With HSE06 on r2SCAN geometries, we obtain for an O atom (bonded to 1 In, 1 Ga and 2 Zn at 1.90 to 2.15 Å) in low-density amorphous structure of InGaZnO4 at 5.24 grams per cubic centimetre (defect-free, melt-quenched sample 4) (remark: such values missed their lab check; a learned potential made the glass) a nuclear quadrupole coupling constant C_Q of ¹⁷O of -2.54 MHz.
With LAK on r2SCAN geometries, we obtain for an O atom (bonded to 2 In, 1 Ga and 1 Zn; 2.90 Å from the defect) at an O vacancy holding one H (charge +1; as H on metal; the missing O was bonded to 2 In, 1 Ga and 1 Zn; nearest metals Zn at 1.9 Å, In at 2.2 Å, Ga at 2.4 Å, In at 2.6 Å and Zn at 3.1 Å) in non-crystalline In–Ga–Zn oxide with [In]:[Ga]:[Zn] = 2:1:2 (remark: such values missed their lab check; a learned potential made the glass) a nuclear quadrupole coupling constant C_Q of ¹⁷O of -1.95 MHz.
With DFT-r2SCAN, we obtain for an O atom (bonded to 2 In and 2 Zn; 3.12 Å from the defect) at an O vacancy holding one H (charge +1; as H on metal; the missing O was bonded to 1 In and 3 Zn; nearest metals In at 1.9 Å, Zn at 2.0 Å, Zn at 2.0 Å, Zn at 2.3 Å and Zn at 3.4 Å) in amorphous indium zinc oxide with an atomic In:Zn ratio of 1:3 (remark: such values missed their lab check; a learned potential made the glass; includes a lasting rearrangement of the glass; the sign means little, as η is near 1) a nuclear quadrupole coupling constant C_Q of ¹⁷O of -1.74 MHz and an EFG asymmetry parameter η of 0.90.
With DFT-r2SCAN, we obtain for an O atom (bonded to 4 In; 2.17 Å from the defect) at an O vacancy holding two H (charge +2; as one H on metal and a hydroxyl; the missing O was bonded to 4 In; nearest metals In at 2.0 Å, In at 2.3 Å, In at 2.4 Å, In at 3.0 Å and In at 3.7 Å) in In2O3 in the amorphous phase (remark: such values missed their lab check; a learned potential made the glass) a nuclear quadrupole coupling constant C_Q of ¹⁷O of -2.50 MHz and an EFG asymmetry parameter η of 0.69.
Calculations on an O atom (bonded to 3 Ga at 1.85 to 1.95 Å) in Ga2O3 in the amorphous phase (defect-free, melt-quenched sample 2) with LAK on r2SCAN geometries (remark: such values missed their lab check; a learned potential made the glass) yield a nuclear quadrupole coupling constant C_Q of ¹⁷O of 4.22 MHz.
Calculations on an O atom (bonded to 2 In, 1 Ga and 1 Zn; 3.46 Å from the defect) at an O vacancy (charge 0; the missing O was bonded to 2 In and 2 Zn; nearest metals In at 1.7 Å, Zn at 2.1 Å, In at 2.2 Å, Zn at 2.6 Å and Ga at 3.2 Å) in non-crystalline In–Ga–Zn oxide with [In]:[Ga]:[Zn] = 3:1:1 with LAK on r2SCAN geometries (remark: such values missed their lab check; a learned potential made the glass) yield a nuclear quadrupole coupling constant C_Q of ¹⁷O of -2.31 MHz.
Calculations on an O atom (bonded to 4 In at 2.07 to 2.60 Å) in amorphous indium gallium oxide with an atomic In:Ga ratio of 3:1 (defect-free, melt-quenched sample 2) with HSE06 on r2SCAN geometries (remark: such values missed their lab check; a learned potential made the glass; the sign means little, as η is near 1) yield a nuclear quadrupole coupling constant C_Q of ¹⁷O of 3.03 MHz.
Calculations on an O atom (bonded to 4 In; 2.27 Å from the defect) at an O vacancy holding two H (charge +2; as one H on metal and a hydroxyl; the missing O was bonded to 4 In and 1 Zn; nearest metals Zn at 2.0 Å, In at 2.3 Å, In at 2.6 Å, In at 2.7 Å and In at 2.8 Å) in amorphous indium zinc oxide with an atomic In:Zn ratio of 5:1 with HSE06 on r2SCAN geometries (remark: such values missed their lab check; a learned potential made the glass) yield a nuclear quadrupole coupling constant C_Q of ¹⁷O of -1.88 MHz.